Calculated properties

gas-phase ion-pair formation e⁻ + SbMe2(OiPr) → SbMe(OiPr)⁺ + CH3⁻ + e⁻ by B2GP-PLYP-D3(BJ)//ωB97X-D3(BJ) (remark: not checked against measurements) -> thermochemical threshold energy at 0 K 9.46 eV
the reaction Mo(NH3)Cp2* → MoCp2* + NH3* on Mo/N-terminated β-Mo2N(001) by harmonic transition-state theory on r2SCAN+rVV10//rev-vdW-DF2 (remark: the same calculation in rev-vdW-DF2 missed its lab check on barriers; an adsorbate's ring lies on the surface, and has nearly left its metal; the program warned about an electronic state; the barrier may be far too high, as the path may not begin at the reactant's lowest pose) -> log10 of the backward rate constant in s⁻¹ (300 °C, per site at unit coverages) 0.6
non-crystalline In-Ga oxide of metal composition In:Ga = 1:2, O atom (bonded to 1 In and 2 Ga at 1.82 to 2.10 Å), pristine, quenched model 5 by r2SCAN with semicore states (remark: such values missed their lab check; a learned potential made the glass) -> quadrupole coupling C_Q of ¹⁷O 6.14 MHz
hydroxylated hexagonal La2O3(0001) (10.0 OH/nm²), surface O atom (bonded to 2 La, and to Ta of the adsorbate; 0.2 Å below the adsorbate-free surface's top heavy atom) beside the adsorbed product of the step O-Ta(NtBu)(NEt2)2* + H2O → O-Ta(NtBu)(NEt2)(OH)* + HNEt2 (earlier: Ta(NtBu)(NEt2)3 binds at O-H and loses NEt2 as HNEt2), areal coverage of 0.83 per square nanometer by PBEsol ΔSCF on r2SCAN+rVV10 geometries (remark: its lab check passed, but had no case like this; one of several forms of this termination; the surface is metastable, as it has a lower form; the product may have lower forms; a little less sure, as it converged slowly) -> core-level O 1s binding energy (from the vacuum level of the adsorbate-free surface, calibrated to one measured line) 533.17 eV
Sn–O scission reaction between H3PO4 and a water-solvated tin silicate cluster (SnF3-OSi(OH)3), 3 extra explicit H2O, [etchant] = 1 M, incoming ligand coordinates to the metal first by PBE0-D3(BJ)/SMD//B3LYP-D4 (remark: this method missed its lab check; in ωB97M-V/SMD it lies below a neighboring minimum, so is no barrier from that side; includes the metal's uptake of water; the metal may hold too few waters; forms with a further bridge, which can be much lower, were left out) -> Gibbs energy of the second transition state relative to the separated reactants (H transfer, 25 °C) -116.1 kJ/mol
cubic scandium oxide [Ia-3, cubic], complex formed by a Sc vacancy defect and substitutional F on the O site, charge -2, on the Sc site with 6 O at 2.12 Å, atom: O with 3 Sc at 1.97 to 2.08 Å, 2.4 Å from the defect by DFT-r2SCAN -> Bader charge of O (ground state) -1.31 e, change in the Bader charge of O (from the perfect crystal) 0.07 e
Al2O3 on Si(001), Al atom (bonded to 4 O at 1.75 to 1.79 Å; 3.2 Å from the defect's centre; 1.7 Å into the amorphous Al2O3 from the interface) at a Si dangling bond (backed by two Si and one O) with P in place of the Si (charge -1; spin moment 1 μB; 0.8 Å into the Si from the interface) in a stack by HSE06 ΔSCF (remark: atoms' shifts narrowly missed their lab check; one small model of the interface; the mean of any spin-split line; includes a wider rearrangement of the stack; the frozen core made Al's shifts 12% off in test molecules) -> core-level Al 2p binding-energy shift (relative to the mean line inside the amorphous Al2O3 without the defect) -1.36 eV
h-BN [P63/mmc], C on B's site next to Mg on B's site, at the measured lattice, charge -1, spin 1/2, about C1 symmetry, nucleus: B with 3 N at 1.43 to 1.44 Å, 2.47 Å from the atom with the most spin by DFT-HSE06 (remark: this charge is never the stable one) -> quadrupole coupling eQVzz/h of ¹¹B 3.54 MHz, field-gradient asymmetry η 0.01, net spin on the atom (in its Voronoi cell) 0.026 electrons, net s spin on the atom (in its PAW sphere) 0.001 electrons, net p spin on the atom (in its PAW sphere) 0.014 electrons
aqueous AlCl2(H2O)-PH2 + HCl reaction (Al–P cleavage, AlP cluster model), route starting with metal binding of the new group, in 1 M pre-associated etchant with 3 extra explicit solvent waters by ωB97M-V/SMD//B3LYP-D4 (remark: this method missed its lab check; includes the metal's uptake of water; the metal may hold too few waters) -> Gibbs energy of the product complex relative to the separated reactants (25 °C) -93.2 kJ/mol
gaseous Cu(Me-amd)2, name: bis(N,N'-dimethylacetamidinato)copper by G0W0@ωB97X-D3(BJ)//ωB97X-D3(BJ) (remark: not checked against measurements) -> binding energy of occupied level 31 (counted from the highest, with levels of like energy grouped) 15.8 eV, binding energy of occupied level 32 (counted from the highest, with levels of like energy grouped) 15.8 eV, binding energy of occupied level 33 (counted from the highest, with levels of like energy grouped) 16.0 eV, binding energy of occupied level 34 (counted from the highest, with levels of like energy grouped) 16.1 eV, binding energy of occupied level 35 (counted from the highest, with levels of like energy grouped) 16.9 eV, binding energy of occupied level 36 (counted from the highest, with levels of like energy grouped) 20.8 eV
baddeleyite-type hafnium oxide, complex formed by substitutional S on the O site and substitutional Nb on the Hf site, charge -1, spin 1, on the O site with 3 Hf at a mean 2.08 Å, about C1 symmetry, nucleus: Hf with 7 O at 2.05 to 2.26 Å, 3.31 Å from the atom with the most spin by PBEsol on HSE06 geometries (remark: hardly checked against measurements for such a metal; the isotropic part lacks core polarization) -> isotropic ¹⁷⁷Hf hyperfine coupling a 6.37 MHz, axial ¹⁷⁷Hf hyperfine coupling b (A∥ = a + 2b) -0.09 MHz
Si-doped BAs (F-43m, 5.7×10²⁰ cm⁻³, 1.56% of B sites substituted), regularly spaced neutral dopants, constrained to the pristine r2SCAN cell, no SO coupling by TASK on r2SCAN geometries (remark: not checked against measurements) -> dopant scattering potential for electrons (rms matrix element times cell volume, between states 0.66 Å⁻¹ apart and 0.01 eV from the band edge) 30 eV Å³
pristine Ir(111), band of the symmetric C-H stretch of CH3 bonded to Ir (one mode per cell) at the reacting site before the step Me* + H* → CH4 (earlier: CH4 dissociates at a bond to H), A_cell = 1.0 nm² by rev-vdW-DF2 (remark: not checked against measurements) -> infrared intensity (per cell, field normal to the surface) 3.1 km/mol
a Ga dangling bond (backed by three As) near the interface of Al2O3 on In0.5Ga0.5As(110), 0.8 Å into the In0.5Ga0.5As from interface 2, the lower (110) face of In0.5Ga0.5As against Al2O3, total charge 0, reaction: Ga-H → bare Ga + H in a nearby bond by DFT-HSE06 (remark: one path at one site in one model; the bonds that change differ from those named; not checked against measurements) -> forward barrier 1.54 eV
Ga2O3 (amorphous), O atom (bonded to 3 Ga at 1.84 to 1.89 Å) (the 3rd highest in coupling of 4 such), pristine, quenched model 5 by LAK on r2SCAN geometries (remark: such values missed their lab check; a learned potential made the glass) -> quadrupole coupling C_Q of ¹⁷O 5.50 MHz
zinc-blende gallium phosphide [F-43m, cubic], substitutional Co on the Ga site, spin magnetic moments of 2 and 3 μB in charge states 0 and -1, respectively by DD-r2SCAN (remark: depends on the cell's size; such barriers missed their lab check, and real ones can be far lower) -> Marcus capture barrier (hole capture at charge -1) 0.17 eV